Calculated properties

## free-standing (101) slab of polar orthorhombic (Pca21) ZrO2 with 8 cation layers, polar axis c, with 2 × (OH⁻ added on the positive face and H⁺ added on the negative face) per 37 Å² cell
PBEsol on r2SCAN+rVV10 geometries results
remark: not checked against measurements
polymorph energy of the bulk from which the slab was cut, measured from the monoclinic (P21/c) bulk: 52.3 meV per cation

## free-standing (011) slab of polar orthorhombic (Pca21) Hf0.5Zr0.5O2 with 8 cation layers, polar axis c, Hf and Zr in alternate planes, with 2 H2O taken up on each face per 37 Å² cell
LDA on r2SCAN+rVV10 geometries results
remark: not checked against measurements
polymorph energy of the bulk from which the slab was cut, measured from the monoclinic (P21/c) bulk: 43.3 meV per cation

## free-standing (110) slab of tetragonal (P42/nmc) HfO2 with 6 cation layers, indexed on a 3.6 × 3.6 × 5.2 Å cell, with 2 HF taken up on each face per 26 Å² cell
r2SCAN+rVV10 results
remark: not checked against measurements
polymorph energy of the bulk from which the slab was cut, measured from the monoclinic (P21/c) bulk: 127.8 meV per cation